First-principles data

aqueous-phase [Ru(NH₃)₂(H₂O)₄]3+, octahedral, S = 1/2 by ωB97M-V/SMD//B3LYP-D4 with no outer waters → Wiberg bond order from Ru to ammonia 0.50, lowest Wiberg bond order from Ru to water 0.30, highest Wiberg bond order from Ru to water 0.41
aqueous [Ru(NH3)(OH)4(H2O)], octahedral, triplet by ωB97M-V/SMD//B3LYP-D4 with no outer waters → Wiberg bond order from Ru to ammonia 0.36, lowest Wiberg bond order from Ru to hydroxide 0.60, highest Wiberg bond order from Ru to hydroxide 0.70, Wiberg bond order from Ru to water 0.24
[Ru(NH₃)(H₂O)₅]²⁺ complex in water, octahedrally coordinated, singlet spin state by ωB97M-V/SMD//B3LYP-D4 with no outer waters → Wiberg bond order from Ru to ammonia 0.44, lowest Wiberg bond order from Ru to water 0.24, highest Wiberg bond order from Ru to water 0.29